DFT results

When the recoil ejection of Ru from the surface of bare Ru(10-10) (kick along the outward normal to the Ru atom, which has 10 Ru-Ru bonds to the surface and lies 0.68 Å below the highest atom, 0.92 nm² cell at 0 K, one trajectory after a recoil of 8.884 eV) is calculated with r²SCAN molecular dynamics, the gain in potential energy (at 109.38 fs) is 6.49 eV, the gain in potential energy (at 139.52 fs) is 7.49 eV, the gain in potential energy (at 175.38 fs) is 7.94 eV and the gain in potential energy (at 223.38 fs) is 8.06 eV.
We ran ωB97X-D3(BJ) on gaseous PtF(acac)⁻ (doublet, anion of: (acetylacetonato)fluoroplatinum) and found that its Hirshfeld charge on the Pt atom is 0.01 e, its Hirshfeld charge on the F atom is -0.47 e, its Hirshfeld charge on the acetylacetonato ligand is -0.54 e, its Hirshfeld spin population on the Pt atom is 0.86, its Hirshfeld spin population on the F atom is 0.02 and its Hirshfeld spin population on the acetylacetonato ligand is 0.12.